DFT results

With r2SCAN+rVV10, we obtain for a shorted capacitor of polar (Pca21) Hf0.5Zr0.5O2 (001) between TiC(110) electrodes (8 cation planes thick, ordered alloy, rock-salt TiC strained to fit the film, single domain, polarization counted from cubic fluorite, at the interface that the polarization points away from) (remark: not checked against measurements; an electrode reconstructed; an interface reacted; the film reconstructed here) an areal density of contacts between zirconium in the film and titanium in the electrode of 11.4 per nm², a shortest Zr(film)–Ti(electrode) distance of 2.90 angstrom, an avg. contact length, film Zr to electrode Ti of 3.32 angstrom, an areal density of contacts between hafnium in the film and titanium in the electrode of 12.6 per nm², a shortest Hf(film)–Ti(electrode) distance of 2.97 angstrom and an avg. contact length, film Hf to electrode Ti of 3.40 angstrom.